Within DFT (r2SCAN), Sc3IrAg2 (P-3m1) is found to have a mean atomic volume of 18.6 Å³ per atom.
YAl2Si2 (P-3m1) was studied in time-dependent LDA, where its energy of the dominant peak in the electron energy-loss spectrum from time-dependent DFT equals 15.6 eV.
RbSn3 (P6_3/mmc) was studied in DFT (r2SCAN), where its mass density equals 4.99 g cm⁻³, its signed distance to the hull of all other phases (positive above) equals 80 meV per atom, its cohesive energy equals 2.77 eV/atom and its Fermi-level density of states equals 0.35 per eV per atom.
Sc2N (R-3m) was studied in DFT (r2SCAN), where its ρ(300 K) for 8 nm × 8 nm wire (r2SCAN, SOC-corrected where applicable) equals 34.0 μΩ-cm, its Drude scattering time τ at 300 K equals 12.2 fs, its phonon-limited resistivity at 77 K from the Ziman formula (r2SCAN, including any spin-orbit correction) equals 2.03 μΩ-cm, its unscreened plasma frequency ω_p from the r²SCAN functional equals 3.54 eV, its (1/ρ)(dρ/dT) of the phonon-limited resistivity at 300 K in r2SCAN with any SOC correction equals 0.439 % per K and its ρ_max/ρ_min over directions (r2SCAN, SOC-corrected where applicable) equals 3.95.
chalcopyrite lithium indium selenide (I-42d) was studied in DFT (r2SCAN), where its elastic shear modulus equals 15 GPa and its Young's modulus (Y) equals 39 GPa.
perfluoropentacene (C22F14) was studied in BSE on r2SCAN, where its linear dichroism at the F 1s absorption edge equals 3.59 Mb and its redshift of the first fluorine K-edge peak from the conduction band onset by the Bethe-Salpeter equation equals 1.5 eV.
brownmillerite-type Ca2Cr2O5 was studied in Boltzmann equation in r2SCAN+U, where its coherence fraction κ_C/κ_L at 300 K (r2SCAN+U, BTE) equals 20.15 % and its average frequency-normalised phonon broadening at 300 K from r2SCAN+U Boltzmann transport calculations equals 3.01 %.
Within r2SCAN+rVV10, CdZn3S4 (P-43m) is found to have a mass density of 4.39 g cm⁻³, a signed distance to the hull of all other phases (positive above) of 17 meV per atom and a cohesive energy of 3.23 eV/atom.
Hf2Zn (I4/mmm) was studied in r2SCAN+rVV10, where its mass density equals 12.11 g cm⁻³, its signed distance to the hull of all other phases (positive above) equals -14 meV per atom, its cohesive energy equals 5.22 eV/atom and its Fermi-level density of states equals 0.66 per eV per atom.
Within DFT (r2SCAN), CdBeS2 (Pna21) is found to have a high-frequency dielectric constant ε_∞ (r2SCAN) of 5.31.
Cu2ZnSiTe2S2 (C2) was studied in AMSET without the carriers' screening of phonons (r2SCAN's bands fitted to HSE06's, with spin-orbit coupling), where its fraction of electron scattering due to polar phonons in the pure crystal at 300 K equals 91 %, its n-type power factor anisotropy at 300 K (AMSET, best-axis peak over worst-axis value at the same doping) equals 1.1, its (S²σ)_max along the best-performing axis (n-type, T = 300 K, AMSET) equals 12.1 μW/(cm K²), its σ (AMSET, n_e = 10¹⁹ cm⁻³, T = 300 K) equals 302 S/cm and its AMSET carrier mobility at an n-type doping level of 10¹⁹ cm⁻³ and T = 300 K equals 189 cm²/(V s).
Ti5Os (010) (C2/m) was studied in DFT (r2SCAN), where its surface formation energy equals 2.22 J/m^2.
Lu3Cu4Si4 (001) (Immm) was studied in DFT (r2SCAN), where its surface formation energy equals 1.79 J/m^2.
MgZn4Te5 (10-11) (P3m1) was studied in DFT (r2SCAN), where its surface formation energy equals 0.35 J/m^2.
Within hybrid DFT (HSE06), Sn4TeS3 (Pm) is found to have a theoretical band gap of 0.83 eV.
Within hybrid DFT (HSE06), Ga4GeAs2Te (I-42m) is found to have a theoretical band gap of 1.00 eV.
Within DD-RSH-CAM with spin-orbit coupling, Rb2InTe2 (P21/c) is found to have a theoretical band gap of 1.94 eV.
Cu2CdIn2Se5 (Cm) was studied in Boltzmann equation in r2SCAN (remark: without scattering by electrons), where its κ_L,max/κ_L,min at 300 K (r2SCAN, BTE) equals 1.12, its lowest directional κ_L at 300 K (r2SCAN, phonon BTE) equals 4.61 W m⁻¹ K⁻¹ and its average lattice thermal conductivity at 300 K from the Boltzmann transport equation with r2SCAN equals 4.85 W m⁻¹ K⁻¹.
MnIrO4 (I4_1md) was studied in DFT (r2SCAN), where its elastic shear modulus equals 112 GPa and its Young's modulus (Y) equals 295 GPa.
Within DFT (r2SCAN), Ta5Re3 (103) (P4/mmm) is found to have an E_vac − E_F of 4.47 eV.
α-PbO2-type SnO2 (Pbcn) was studied in r2SCAN+rVV10, where its elastic shear modulus equals 91 GPa and its Young's modulus (Y) equals 239 GPa. Experimentally, SnO2 (P42/mnm) has a shear modulus of 98 GPa (polycrystal, 293 K) and a Young's modulus of 233 GPa.
Within r2SCAN+rVV10, CaIrSn (Pnma) is found to have a plasma frequency along the a axis of 3.66 eV, a plasma frequency along the b axis of 4.87 eV, a plasma frequency along the c axis of 3.24 eV and a maximum plasma frequency over all directions of 4.87 eV.
Within MPB, on r2SCAN with the gap of HSE06, InTaO3 (C2/m) is found to have a shortest wavelength with anomalous dispersion in a waveguide of 922 nm.
Within r2SCAN+rVV10, LiGaGe (P6_3mc) is found to have an E_f of -0.32 eV/atom.